Simulation summary

[r2SCAN + spin-orbit coupling] C14H16O3 in P21/m: spin-orbit-induced spin splitting in the valence band = 0.00 meV, k-linear spin-splitting coefficient of the valence band = 0.00 eV Å, conduction-band spin splitting = 0.00 meV, CB spin-splitting coefficient α = 0.00 eV Å
[DFT (r2SCAN)] orthorhombic strontium fluoride SrF2 in Pnma: mean Bader charge on strontium atoms = 1.71 e, mean Bader charge on fluorine atoms = -0.86 e
[DFT (r2SCAN)] hexagonal Sc-Ti-Al compound Sc2TiAl3 in P63/mmc: Sc 3d PDOS at EF (states/eV/Sc atom) = 0.87, Ti 3d PDOS at EF (states/eV/Ti atom) = 1.66, Al 3p PDOS at EF (states/eV/Al atom) = 0.20
[DFT (r2SCAN)] Ba2ZnSi3 in Fmmm: second-order elastic constant C44 = 41.3 GPa, second-order elastic constant C55 = 49.1 GPa, second-order elastic constant C66 = 40.7 GPa
[DFT (r2SCAN)] tetragonal Sr-Mg-Zn compound Sr2MgZn7 in P-4m2: unscreened intraband plasma energy = 5.73 eV, lowest bare plasma energy over all polarisations = 4.88 eV, ħω of the lowest plasmon = 10.93 eV, negative of the ratio of the real to the imaginary part of the permittivity at 633 nm = 1.4, solar absorptance of an opaque sample = 26 %, visible light transmittance of a 10 nm film = 37 %
[DFT (r2SCAN)] monoclinic Sr-In compound Sr3In2 in C2/c: second-order elastic constant C44 = 14.0 GPa, second-order elastic constant C55 = 21.9 GPa, second-order elastic constant C66 = 14.4 GPa, second-order elastic constant C15 = -13.1 GPa, second-order elastic constant C25 = 8.9 GPa, second-order elastic constant C35 = -1.7 GPa
[r2SCAN+rVV10] orthorhombic mercury beryllium telluride HgBeTe2 in Pmc21: second-order elastic constant C44 = 20.1 GPa, second-order elastic constant C55 = 19.5 GPa, second-order elastic constant C66 = 20.5 GPa
[DFT (r2SCAN)] hexagonal Mg-Au-Zn compound Mg5Au3Zn in P63/mcm: ΔEf = -0.46 eV atom⁻¹
[DFT (r2SCAN)] monoclinic calcium silver scandium sulfide CaAgScS3 in P21/m: VB1–VB2 splitting = 0.66 eV
[DFT (r2SCAN)] monoclinic scandium sulfide Sc3S4 in C2/m: reflection dip wavelength λ_dip = 720 nm, R at the reflectance dip = 9 %
[r2SCAN+U shifted to the HSE06 gap] monoclinic lithium nickel oxide Li3Ni4O8 in C2/m: calculated absorption threshold measured from the band-gap energy = 0.46 eV, lowest photon energy with direct absorption coefficient α_dir ≥ 10 μm⁻¹ = 2.32 eV, α_dir(589 nm) = 0.00 per μm, theoretical maximum power conversion efficiency of a 0.5 μm thick solar cell from direct absorption = 13.2 %
[DFT (r2SCAN)] hexagonal Y-Ni-Ga-Sn compound Y3NiGa3Sn2 in P-62m: second-order elastic constant C11 = 100 GPa, second-order elastic constant C12 = 58.8 GPa, second-order elastic constant C13 = 48.6 GPa, second-order elastic constant C33 = 151 GPa, second-order elastic constant C44 = 59.2 GPa
[DFT (r2SCAN)] YPuAs2 in R-3m: main component Vzz of the EFG tensor at Y = -0.40 ×10²¹ V/m², electric field gradient asymmetry η at the yttrium nucleus = 0.64, main component Vzz of the EFG tensor at As = 0.60 ×10²¹ V/m², electric field gradient asymmetry η at the arsenic nucleus = 0.47, magnitude of CQ(As) = 4.49 MHz, highest ν_NQR(As) = 2.32 MHz
[DFT (r2SCAN)] Mg3Ir3Ga2 in Immm: ε2 at 0.5 eV excluding the intraband (Drude) term = 66, ε2 at 0.75 eV excluding the intraband (Drude) term = 45, ε2 at 1 eV excluding the intraband (Drude) term = 32, ε2 at 1.25 eV excluding the intraband (Drude) term = 29, ε2 at 1.5 eV excluding the intraband (Drude) term = 23, ε2 at 2 eV excluding the intraband (Drude) term = 13
[DFT (r2SCAN)] Sr2IrAuN in P4/mmm (remark: metallic, and in good metals electrons carry most of the heat): bulk-to-shear modulus ratio = 1.98, longitudinal sound velocity vL = 3.92 km s⁻¹, transverse elastic wave velocity vt = 2.15 km s⁻¹, mean sound velocity vm = 2.40 km s⁻¹, Debye temperature (ΘD) = 255 K, κL,min = 0.58 W m-1 K-1
[r2SCAN+rVV10] rhombohedral palladium oxide PdO2 in R-3m: ΔEf = -0.44 eV atom⁻¹